formula	symmetry	functional	result
LaRh₂Ga₅	Immm	DFT-r2SCAN	formation energy per atom -0.70 eV/atom
AgNb3O8	Cm	r²SCAN + spin-orbit coupling	SOC-corrected r2SCAN band gap 2.11 eV
MgRh₄CuGa₂	P4/mmm	DFT-r2SCAN	real part of the dielectric constant at a wavelength of 633 nm -0.54; imaginary relative permittivity (2nk) at 633 nm 17
Ti2Ni3Al	P4/mmm	DFT-r2SCAN	reflection dip wavelength λ_dip 650 nm; reflectance at the local minimum of the reflection spectrum 35 %